[r2SCAN] 4H-silicon carbide, hydrogen–gallium defect pair (H_i–Ga_Si): metastable trap level Et − Ev (-/2-) = 1.25 eV
[r2SCAN] alpha-quartz germania, vacancy–fluorine defect pair (V_Ge–F_O) (remark: F_O–v_Ge can rearrange into a lower defect): metastable trap level Et − Ev (-/2-) = 3.48 eV